Simulation summary

| crystal | space group | functional | result |
|---|---|---|---|
| C15H16N2O4S | P-1 | r2SCAN+rVV10 | effective electron mass along a direction 19° from [010] 6.8 mₑ; electron mass 11° off the [10−1] direction 13 mₑ |
| Rb2Np3O8(TeO3)2 | P-1 | r²SCAN | magnitude of the spin contribution to the neptunium magnetic moment in the presence of SOC 0.74 μ_B |
| AgAlSiTe4 | I-4 | r2SCAN+rVV10 | electron effective mass in the ab plane 0.59 mₑ; electron effective mass along c 0.36 mₑ |
| calcium iridium phosphide CaIr5P2 | Immm | r²SCAN | mean atoms-in-molecules (AIM) basin volume for Ca 12.1 Å3; mean atoms-in-molecules (AIM) basin volume for Ir 17.5 Å3; mean atoms-in-molecules (AIM) basin volume for P 12.1 Å3 |
| cesium beryllium protactinium sulfide CsBePaS4 | P2_1/m | r2SCAN+rVV10 shifted to the HSE06 gap | refractive index in the long-wavelength limit 2.52; optical dielectric constant 6.35; refractive index at 589 nm 3.07; birefringence in the long-wavelength limit 0.237; Δn at 589 nm 0.925; optical absorption edge at 1 μm⁻¹ (direct transitions only) 2.05 eV |
| Sc-Mo-Rh compound Sc2MoRh9 | P4/mmm | r²SCAN | D(EF) 0.89 per eV per atom |
| La-Pd-Cu compound La2PdCu3 | Fmmm | r²SCAN | ωp 4.24 eV; RMS Fermi velocity 4.39 ×10⁵ m/s; product of resistivity and mean free path 13.2 ×10⁻¹⁶ Ω m²; plasma frequency along the direction where it is lowest 3.60 eV; maximum plasma energy ħω_p 4.57 eV; figure of merit ρλ along the optimal transport axis 11.9 ×10⁻¹⁶ Ω m² |
| PbGa2Br4 | Cmmm | HSE06 | calculated smallest direct gap 1.89 eV; calculated SOC-corrected band gap 1.46 eV; calculated smallest direct gap including spin–orbit coupling (SOC) 1.53 eV |